Q: What does r²SCAN+rVV10 give for Cr$_3$MnSe$_8$ (No. 166)?
A: The heat of formation is -0.65 eV per atom.